Formula & Space group & System & Theory & Remark & Surface energy [J/m2] \\
\hline
Ba$_2$Ge & P-62m, hexagonal & (10-11) surface plane & r2SCAN & - & 0.5 \\
NaCa$_2$SbO & P4/mmm, tetragonal & (110) surface plane & r2SCAN+rVV10 & - & 1.1 \\
TmGeO & P-3m1, trigonal & (10-12) surface plane & r2SCAN & - & 1.1 \\
ZnBe$_2$Te$_3$ & Cmc2$_1$, orthorhombic & (100) surface plane & r2SCAN & - & 0.3 \\
Rb2GaAlSn4 & P21 & (011) surface & r2SCAN & - & 0.4 \\
Na3TaNb2O6 & P-6m2 & (0001) surface & r2SCAN & may be polar & 1.1 \\
PbSn3Te4 & Pm-3m & (210) surface & r2SCAN+rVV10 & - & 0.4 \\
In$_2$TiS$_5$ & C2/m, monoclinic & (10-1) surface plane & r2SCAN+rVV10 & may be polar & 0.6 \\
Si$_4$ON$_4$ & Pmc2$_1$, orthorhombic & (210) surface plane & r2SCAN & - & 2.2 \\
Ag2CdSiTe3S & Cm & (001) surface & r2SCAN+rVV10 & may be polar & 0.7 \\
Ta$_{13}$Nb$_2$ & P4$_2$/mnm, tetragonal & (301) surface plane & PBEsol & - & 2.8 \\
Sc$_3$Ni$_2$In$_3$ & P-62m, hexagonal & (20-21) surface plane, no spin & r2SCAN & - & 1.3 \\
Sr$_2$CaPbSe$_4$ & P4/mmm, tetragonal & (001) surface plane & r2SCAN+rVV10 & - & 0.5 \\
CaSn$_4$Te$_5$ & Imm2, orthorhombic & (121) surface plane & r2SCAN+rVV10 & - & 0.4 \\
TmBiO3 & C2/c & (10-1) surface & r2SCAN & - & 0.9 \\
Ti$_2$Nb$_3$Cu$_2$ & I4/mmm, tetragonal & (107) surface plane & r2SCAN & - & 2.1 \\
HfGe$_4$S$_6$ & R3c, rhombohedral & (12-32) surface plane & r2SCAN+rVV10 & perhaps lowered by a distortion & 0.2 \\
MgIrIn & P4$_2$/mmc, tetragonal & (112) surface plane & r2SCAN & - & 1.3 \\
Re2Al3Si & P4mm & (001) surface & r2SCAN & - & 1.6 \\
BeIn6As4Se4 & F-43m & (331) surface & r2SCAN+rVV10 & may be polar & 0.8 \\
CsSb(SO$_4$)$_2$ & P-3, trigonal & (10-10) surface plane & r2SCAN+rVV10 & - & 0.1 \\
YAs & P6$_3$/mmc, hexagonal & (10-12) surface plane & r2SCAN & - & 1.2 \\
KBaBiUO$_7$ & Imma, orthorhombic & (110) surface plane & r2SCAN & may be polar & 0.9 \\
CdZnAs4 & Pc & (010) surface & r2SCAN & - & 0.6 \\